First-principles data

[DFT-r2SCAN] ordered LaFeSi1.25Ge0.75 in Cm: average distance d_avg from Si to the 3 nearest atoms = 2.403 angstrom, average distance d_avg from Ge to the 3 nearest atoms = 2.497 angstrom